Computed values

| formula | system | method | remark | transition level above valence band of amorphous Al2O3 (+2/+1) [eV] |
|---|---|---|---|---|
| oxygen vacancy near the a-Al2O3/a-SiO2 interface | 0.5 Å from interface 2 on the amorphous Al2O3 side | HISS | one site in one model; a metastable level in HSE06; includes a wider rearrangement of the stack; a lower structure may be missing; the same calculation in HSE06 missed its lab check | 4.57 |